| formula | space group | functional | remark | enthalpy of formation [eV atom⁻¹] |
|---|---|---|---|---|
| Au4InSn | C2, monoclinic | PET-MAD-S 1.6 (machine-learned potential) | doubtful | -0.07 |